DFT results

[LDA] GaInSSe (Cm), -2.25% biaxial strain in the (001) plane (remark: doubtful: it relaxed to a cell whose proportions differ from the given one's by over 8%): energy relative to the unstrained cell = 5.484 meV/atom, mean in-plane stress, positive in tension = -1.762 GPa
[r2SCAN] Ir-Cu compound Ir4Cu3 (R3): volume = 13 Å³/atom
[r²SCAN+D3(BJ)] ZrPt2SSe5 (P3m1): lowest optical phonon at the zone centre (negative if imaginary) = 24.73 cm⁻¹
[vdW-DF-cx] Pt-Cu-Al compound Pt2CuAl (P4/mmm): volume = 14 Å³/atom